Formula & Space group & Case & Method & Remark & Calculated bandgap [eV] & experimental value \\
\hline
CdPb$_{4}$Se$_{6}$Sn & P$\bar{3}$m1 & - & PBEsol & doubtful: the gap is so narrow that the bands may be crossed or inverted & 0.09 & - \\
zinc-blende GaAs & F-43m & - & HSE06 & - & 1.43 & band gap = 1.43 eV (zincblende) \\
SrNbOsGa & F-43m & - & PBEsol & - & 0.17 & - \\
Al$_{3}$Fe$_{4}$Ge & Im$\bar{3}$m & - & r2SCAN & - & 0.00 & - \\
ordered AlP$_{0.25}$As$_{0.25}$Sb$_{0.5}$ & Amm2 & - & HSE06 & - & 1.29 & - \\
Na3LiCl4 & Imm2 & - & HSE06 & - & 6.18 & - \\
rhombohedral BeHgCd2S4 & R3m & in the BeHgZn2S4 lattice & B3LYP & - & 2.32 & - \\
ordered In$_{0.25}$Ga$_{0.5}$Al$_{0.25}$Sb & R3m & - & HISS+SOC & - & 0.52 & - \\
BiBr$_{6}$Fr & R$\bar{3}$ & (11$\bar{2}$0)-plane biaxial strain: +2.25%, cell clamped out of plane & PBE0-1/3+SOC & - & 2.50 & - \\
AuGaTi & F$\bar{4}$3m & -1.2% (001) biaxial strain & PBEsol+SOC & - & 0.46 & - \\
ordered BaLuAgSe$_{0.5}$S$_{2.5}$ & Cm & - & HSE06 & - & 1.95 & - \\
CdSb$_{2}$Si & I$\bar{4}$2d & - & TM & - & 0.44 & - \\
Co$_{2}$Ge & Fm$\bar{3}$m & - & HSE06 & - & 0.00 & Co2Ge (hexagonal, P63/mmc): band gap = 0 eV (metallic, no gap) \\
N$_{3}$WY & Pm & +1.2% (001) biaxial strain & B1WC & - & 2.04 & - \\
B$_{2}$Eu & I4/mmm & - & HSE12s & not the ground state & 0.00 & - \\
ordered Cd$_{0.8}$Zn$_{0.2}$S$_{0.6}$Te$_{0.4}$ & R3m & - & HSE06 & - & 0.66 & - \\